elementary step SiCl2N(C(CH3)(NCH(CH3)2))(CH(CH3)2)(ads) → SiClN(C(CH3)(NCH(CH3)2))(CH(CH3)2)(ads) + Cl(ads) on NiSi(010) with Ni/Si termination, indexed with axes b < a < c by harmonic transition-state theory on rev-vdW-DF2 (remark: this method missed its lab check on barriers) -> log10 of the forward rate constant in s⁻¹ (200 °C) 10.7, log10 of the forward rate constant in s⁻¹ (300 °C) 11.1, log10 of the forward rate constant in s⁻¹ (400 °C) 11.3, log10 of the backward rate constant in s⁻¹ (300 °C, per site at unit coverages) 7.5